AgBiO2 (P2_1/m) by DFT-LDA -> minimum pair distance r_min around Bi sites 2.170 Å
BiSe4Ta (C2/c) by GGA-PBE -> minimum pair distance r_min around Bi sites 2.838 Å